an adlayer of chd on Ru(0001), 1.02 nm² cell, chd: 1,3-cyclohexadiene
functional: rev-vdW-DF2
Φ at 2.0 adsorbates per nm²: 3.67 eV
mean Bader partial charge summed over each adsorbate, at 2.0 adsorbates per square nanometer: -0.41 e
Φ at 2.9 adsorbates per nm²: 3.42 eV
mean Bader partial charge summed over each adsorbate, at 2.9 adsorbates per square nanometer: -0.50 e

cubic RuAl [Pm-3m, no. 221], unsupported Ø 0.57 nm nanowire with [111] axial orientation, made, 10 atoms per repeat, as Al5Ru5
functional: RPBE on rescaled r²SCAN geometries
remark: this method missed its lab check on elements' work functions
work function Φ: 4.28 eV

pseudomorphic Co overlayer on Fe(100), 3 monolayers
functional: r²SCAN+rVV10
Φ: 4.09 eV
shortest distance between the first layer and substrate Fe atoms: 2.43 Å
Bader charge per atom in the first layer: -0.14 e
top-layer spin magnetic moment per atom (Hirshfeld, absolute value): 2.03 Bohr magnetons
d-band center (ε_d) of the topmost layer relative to E_F: -1.85 eV

cubic W [Im-3m, no. 229], free-standing (100) slab, 1.75 nm thick,, 11 atomic layers
functional: RPBE on rescaled r²SCAN geometries
remark: this method missed its lab check on elements' work functions
work function Φ: 3.92 eV

an adlayer of MoCp on Mo(111), 1.55 nm² cell
functional: rev-vdW-DF2
remark: at best metastable in rev-vdW-DF2; a forced packing, past saturation
Φ at 5.8 adsorbates per nm²: 3.48 eV
mean Bader partial charge summed over each adsorbate, at 5.8 adsorbates per square nanometer: -0.17 e

initially clean NiAl(110) after adsorption of 13.0 Br atoms per nm², 0.92 nm² cell
functional: rev-vdW-DF2//r²SCAN+rVV10
remark: a rebuilt layer, which a real surface needn't reach; r2SCAN+rVV10 missed its lab check on level shifts
Φ: 6.09 eV
change in work function from the unmodified surface: 1.20 eV

hexagonal MoP [P-6m2, no. 187], unsupported Ø 1.58 nm nanowire with [2-1-10] axial orientation, made, 44 atoms per repeat, as Mo22P22
functional: r2SCAN
remark: this method missed its lab check on elements' work functions; magnetic here, unlike the bulk, perhaps spuriously
work function Φ: 4.53 eV

CH3(ads) on Cu(111), 0.9 nm² cell
functional: rev-vdW-DF2
Φ at 5.5 adsorbates per nm²: 4.05 eV
mean Bader partial charge summed over each adsorbate, at 5.5 adsorbates per square nanometer: -0.32 e
Φ at 6.7 adsorbates per nm²: 4.08 eV
mean Bader partial charge summed over each adsorbate, at 6.7 adsorbates per square nanometer: -0.32 e
Φ at 7.8 adsorbates per nm²: 4.29 eV
mean Bader partial charge summed over each adsorbate, at 7.8 adsorbates per square nanometer: -0.30 e